Calculated properties

Within DFT-LDA, Hf6NiGe2 (space group P-62m) (+1% uniaxial strain along [0001]) is found to have a volume of 18.0 Å³/atom.
TiPtAg (space group P4/nmm) was studied in r²SCAN, where its volume equals 16.3 Å³/atom.
Within r²SCAN, TaIr5 (space group No. 65) (biaxially strained by -0.75% in the (001) plane) is found to have a volume of 14.5 Å³/atom.
MgSi2O5 (space group Cmcm) was studied in rigid-ion Morse (force field) (remark: doubtful: it relaxed to a cell whose proportions differ from the given one's by over 8%), where its volume equals 10.1 Å³/atom.
Within SevenNet-0 (machine-learned potential), Ga2AlAsS3 (space group No. 8) is found to have a volume of 23.1 Å³/atom.
Within HSE, Pb3SnS2Te2 (space group No. 156) (under an applied pressure of 6 GPa) is found to have a volume of 26.9 Å³/atom.
LaRu2SiAs (space group I4mm) (at 6 GPa) was studied in HSE, where its volume equals 17.2 Å³/atom.
Within PET-MAD-S 1.6 (machine-learned potential), FrInO2 (space group No. 122) (uniaxial [100] strain of -1%) is found to have a volume of 21.9 Å³/atom.